Simulation summary

We ran CCSD(T)//ωB97X-D3(BJ) on the gas-phase DEA channel TaO2(OH) + e⁻ → TaO2⁻ + OH (remark: not checked against measurements) and found that its thermochemical threshold at 0 K is 2.50 eV.